Computed values

* FeNi5 intermetallic (Cmmm, orthorhombic), on the lattice of PdNi5: PBEsol+DMFT largest lasting moment of a d shell in the paramagnet 2.627 μB, largest instantaneous moment of a d shell 2.821 μB
* MoW2Rh5 intermetallic (Amm2, orthorhombic): DFT (r2SCAN) volume 14.3 Å³ per atom